DFT results

When LaClAt2 (R3m, No. 160) is calculated with r2SCAN+D3(BJ), the bulk modulus is 20 GPa.